First-principles data

chlorinated monoclinic HfO2(-111), with 2.3 terminal Cl and 6.9 bridging Cl per nm², etch step *HfCl3 + *O + HF(g) + H2O(g) → *HfCl3-F + *O-H + H2O(g) (HF splitting its H-F bond over HfCl3 and O, with H2O as the proton's relay), in-plane supercell area: 1.31 nm2 / r²SCAN+rVV10 (remark: includes the strain of a crowded layer) / d_Hf-F (new bond, product) 1.94 Å / d_O-H (new bond, product) 1.00 Å